Simulation summary

r²SCAN+rVV10 run on monoclinic Ga1 In1 S3(31-1) surface [Cc, #9] finished: surface formation energy = 0.58 J m-2
r2SCAN meta-GGA run on monoclinic Al2 Cu1 N4 P1(210) surface [Pc, #7] (remark: may be polar) finished: surface formation energy = 2.11 J m-2
r²SCAN+U run on trigonal Be4 O5 V1(11-22) surface [P3m1, #156] finished: surface formation energy = 1.45 J m-2
r2SCAN meta-GGA run on orthorhombic Co4 Cr1 Si4 Ti3(221) surface [Pmc2_1, #26] finished: surface formation energy = 2.34 J m-2
r2SCAN meta-GGA run on monoclinic B4 Co4 Mn1 W3(10-1) surface [Pm, #6] finished: surface formation energy = 3.55 J m-2
r²SCAN+U+rVV10 run on monoclinic C2 Cu1 F12 Fe2 Ge1 O4(100) surface [C2/c, #15] finished: surface formation energy = 0.52 J m-2
r2SCAN meta-GGA run on monoclinic Au2 O6 Sb1 Ta1(010) surface [C2/m, #12] finished: surface formation energy = 0.86 J m-2
r2SCAN meta-GGA run on trigonal Al9 Ca4 Mn3 Y2(01-11) surface [P-3m1, #164] finished: surface formation energy = 1.16 J m-2
r2SCAN meta-GGA run on cubic Co3 Zn1(100) surface [Fm-3m, #225], another termination finished: surface formation energy = 2.23 J m-2
r2SCAN meta-GGA run on TiMnH [Pmma], (100) surface finished: surface formation energy = 1.78 J m-2
r2SCAN meta-GGA run on orthorhombic Cs1 Ge2 K2 Li1 Si2(111) surface [Cmcm, #63] finished: surface formation energy = 0.29 J m-2
r2SCAN meta-GGA run on tetragonal Ag2 Ca1 F8(100) surface [P4/mcc, #124] (remark: may be polar) finished: surface formation energy = 0.55 J m-2